{"compound": "Zn3BeO4", "space_group": "Pmn21", "method": "r2SCAN", "powder d_eff [pm/V]": 2.89, "maximum SHG coefficient d for parallel pump and harmonic polarizations [pm/V]": 5.55, "Miller δ [pm/V]": 0.128}